| Crystal | Symmetry | Functional | Result | experiment |
|---|---|---|---|---|
| O6OsScSr | P312, no. 149 | r2SCAN shifted to the HSE06 gap | static refractive index n(0) 2.75; optical dielectric constant 7.55; refractive index at a wavelength of 589 nm 0.95; zero-frequency electronic birefringence Δn(0) 0.644; birefringence Δn at 589 nm 1.689; E_onset (direct absorption, α = 1/μm) 1.40 eV | - |
| O8Sn3Sr2 | P63mc, no. 186 | r2SCAN shifted to the HSE06 gap | static refractive index n(0) 1.81; optical dielectric constant 3.27; refractive index at a wavelength of 589 nm 1.84; zero-frequency electronic birefringence Δn(0) 0.067; birefringence Δn at 589 nm 0.071; Abbe number (ν_d) 35 | - |
| AgCl3HRb | C2/m, no. 12 | r2SCAN+rVV10 shifted to the HSE06 gap | static refractive index n(0) 1.71; optical dielectric constant 2.94; refractive index at a wavelength of 589 nm 1.74; zero-frequency electronic birefringence Δn(0) 0.064; birefringence Δn at 589 nm 0.070; Abbe number (ν_d) 33 | - |
| F6HgMn | R-3, no. 148 | r2SCAN+U shifted to the HSE06 gap | static refractive index n(0) 1.74; optical dielectric constant 3.03; refractive index at a wavelength of 589 nm 1.78; zero-frequency electronic birefringence Δn(0) 0.019; birefringence Δn at 589 nm 0.022; Abbe number (ν_d) 26 | - |
| AsBaBeFO4 | Cc, no. 9 | r2SCAN shifted to the HSE06 gap | static refractive index n(0) 1.69; optical dielectric constant 2.84; refractive index at a wavelength of 589 nm 1.70; zero-frequency electronic birefringence Δn(0) 0.009; birefringence Δn at 589 nm 0.010; Abbe number (ν_d) 65 | - |
| NbO6ScSr2 | P21/c, no. 14 | r2SCAN shifted to the HSE06 gap | static refractive index n(0) 2.06; optical dielectric constant 4.23; refractive index at a wavelength of 589 nm 2.11; zero-frequency electronic birefringence Δn(0) 0.009; birefringence Δn at 589 nm 0.010; Abbe number (ν_d) 29 | - |
| O11Te4Yb2 | C2/c, no. 15 | r2SCAN shifted to the HSE06 gap | static refractive index n(0) 1.96; optical dielectric constant 3.85; refractive index at a wavelength of 589 nm 2.00; zero-frequency electronic birefringence Δn(0) 0.171; birefringence Δn at 589 nm 0.178; Abbe number (ν_d) 37 | - |
| BaClO3V | Pnma, no. 62 | r2SCAN shifted to the HSE06 gap | static refractive index n(0) 1.99; optical dielectric constant 3.97; refractive index at a wavelength of 589 nm 2.05; zero-frequency electronic birefringence Δn(0) 0.115; birefringence Δn at 589 nm 0.139; Abbe number (ν_d) 25 | - |
| ordered Hg0.2Cd0.8F2 | R-3m, no. 166 | r2SCAN shifted to the HSE06 gap | static refractive index n(0) 1.63; optical dielectric constant 2.65; refractive index at a wavelength of 589 nm 1.65; zero-frequency electronic birefringence Δn(0) 0.001; birefringence Δn at 589 nm 0.001; Abbe number (ν_d) 51 | - |
| Tl3Dy3PaS8 | R-3m | r2SCAN+rVV10 shifted to the HSE06 gap | static refractive index n(0) 2.35; optical dielectric constant 5.51; refractive index at a wavelength of 589 nm 2.49; zero-frequency electronic birefringence Δn(0) 0.003; birefringence Δn at 589 nm 0.001; E_onset (direct absorption, α = 1/μm) 2.32 eV | - |
| Ba2UCmO6 | Fm-3m | r2SCAN+U shifted to the HSE06 gap | static refractive index n(0) 2.06; optical dielectric constant 4.23; refractive index at a wavelength of 589 nm 2.11; Abbe number (ν_d) 25; E_onset (direct absorption, α = 1/μm) 4.20 eV; theoretical absorption onset relative to the band gap 0.31 eV | - |
| C8H5ClO3 | P21/c, no. 14 | r2SCAN+rVV10 shifted to the HSE06 gap | static refractive index n(0) 1.88; optical dielectric constant 3.54; refractive index at a wavelength of 589 nm 1.97; zero-frequency electronic birefringence Δn(0) 0.261; birefringence Δn at 589 nm 0.292; Abbe number (ν_d) 11 | - |
| CrHf2Na2S6 | C2/m, no. 12 | r2SCAN shifted to the HSE06 gap | static refractive index n(0) 2.55; optical dielectric constant 6.50; refractive index at a wavelength of 589 nm 2.42; zero-frequency electronic birefringence Δn(0) 0.567; birefringence Δn at 589 nm 0.255; E_onset (direct absorption, α = 1/μm) 1.51 eV | - |
| Cl6KRb2Ti | Immm, no. 71 | r2SCAN+U+rVV10 shifted to the HSE06 gap | static refractive index n(0) 1.66; optical dielectric constant 2.76; refractive index at a wavelength of 589 nm 1.69; zero-frequency electronic birefringence Δn(0) 0.014; birefringence Δn at 589 nm 0.016; E_onset (direct absorption, α = 1/μm) 2.90 eV | - |
| LaO4Y | Cm, no. 8 | r2SCAN shifted to the HSE06 gap | static refractive index n(0) 1.95; optical dielectric constant 3.79; refractive index at a wavelength of 589 nm 1.98; zero-frequency electronic birefringence Δn(0) 0.120; birefringence Δn at 589 nm 0.129; Abbe number (ν_d) 43 | - |
| B2CoCrO6 | R-3, no. 148 | r2SCAN+U shifted to the HSE06 gap | static refractive index n(0) 2.10; optical dielectric constant 4.40; refractive index at a wavelength of 589 nm 2.16; zero-frequency electronic birefringence Δn(0) 0.095; birefringence Δn at 589 nm 0.102; Abbe number (ν_d) 22 | - |
| Rb2SeO4 | Pnma | r2SCAN shifted to the HSE06 gap | static refractive index n(0) 1.60; optical dielectric constant 2.57; refractive index at a wavelength of 589 nm 1.62; zero-frequency electronic birefringence Δn(0) 0.011; birefringence Δn at 589 nm 0.011; Abbe number (ν_d) 61 | refractive index = 1.5582 (orthorhombic, single crystal, at 589 nm, greatest principal value) |
| vanadyl arsenate | P21/c, no. 14 | r2SCAN shifted to the HSE06 gap | static refractive index n(0) 2.04; optical dielectric constant 4.15; refractive index at a wavelength of 589 nm 2.11; zero-frequency electronic birefringence Δn(0) 0.031; birefringence Δn at 589 nm 0.066; Abbe number (ν_d) 20 | - |
| Li2AgPdF6 | P1 | r2SCAN shifted to the HSE06 gap | static refractive index n(0) 1.86; optical dielectric constant 3.47; refractive index at a wavelength of 589 nm 2.17; zero-frequency electronic birefringence Δn(0) 0.181; birefringence Δn at 589 nm 0.357; E_onset (direct absorption, α = 1/μm) 2.38 eV | - |
| molybdic oxide | R3c, no. 161 | r2SCAN shifted to the HSE06 gap | static refractive index n(0) 2.34; optical dielectric constant 5.49; refractive index at a wavelength of 589 nm 2.46; zero-frequency electronic birefringence Δn(0) 0.310; birefringence Δn at 589 nm 0.356; Abbe number (ν_d) 16 | MoO3 (Pnma): refractive index = 2.3, electronic permittivity = 5.7 |
| OSb2Se2 | C2/m, no. 12 | r2SCAN+rVV10 shifted to the HSE06 gap | static refractive index n(0) 3.26; optical dielectric constant 10.6; refractive index at a wavelength of 589 nm 3.88; zero-frequency electronic birefringence Δn(0) 0.351; birefringence Δn at 589 nm 0.573; E_onset (direct absorption, α = 1/μm) 1.54 eV | - |
| RbTlCdSe2 | C2/m | r2SCAN+rVV10 shifted to the HSE06 gap | static refractive index n(0) 2.41; optical dielectric constant 5.82; refractive index at a wavelength of 589 nm 2.66; zero-frequency electronic birefringence Δn(0) 0.102; birefringence Δn at 589 nm 0.204; E_onset (direct absorption, α = 1/μm) 2.45 eV | - |
| RbAgPuS3 | Cmcm | r2SCAN+rVV10 shifted to the HSE06 gap | static refractive index n(0) 2.59; optical dielectric constant 6.71; refractive index at a wavelength of 589 nm 3.47; zero-frequency electronic birefringence Δn(0) 0.570; birefringence Δn at 589 nm 1.936; E_onset (direct absorption, α = 1/μm) 1.67 eV | - |
| F4FeK2 | I4/mmm, no. 139 | r2SCAN+U shifted to the HSE06 gap | static refractive index n(0) 1.45; optical dielectric constant 2.11; refractive index at a wavelength of 589 nm 1.46; zero-frequency electronic birefringence Δn(0) 0.000; birefringence Δn at 589 nm 0.001; Abbe number (ν_d) 73 | - |